DFT results

With r2SCAN+rVV10, we obtain for polar orthorhombic (Pca21) HfO2 with Gd on 12.5% of the cation sites and compensating vacancies on 3.12% of the O sites ((001) film at 0% biaxial strain, one quasi-random Hf28Gd4O62 cell) a mean Bader charge of Gd of 2.21 e, a mean Bader charge of Hf of 2.72 e and a mean Bader charge of O of -1.37 e.